First-principles data

The manganese–cadmium complex (MnGa–CdGa) in wurtzite GaN (P6$_{3}$mc) (charge +1, spin 1, about Cs symmetry, nucleus: Ga with 4 N at 1.92 to 2.02 Å, 3.19 Å from the atom with the most spin, mean of 2 alike) was studied in PBEsol on HSE06 geometries, where its nuclear quadrupole coupling constant (NQCC) of gallium-69 equals 22.3 MHz and its Voronoi spin population of the atom equals 0.010 electrons.